DFT results

| compound | symmetry | theory | result |
|---|---|---|---|
| VBaOF4 | #43 | r²SCAN+U | average vanadium spin moment with its induced spin polarisation included 1 μB |
| Ir2MgO6 | #150 | DFT-r2SCAN | iridium 5d occupation number per atom 6.4; centre of gravity of the occupied Ir 5d states with respect to the Fermi energy -4.32 eV; oxygen 2p occupation number per atom 4.9; centre of gravity of the occupied O 2p states with respect to the Fermi energy -4.38 eV |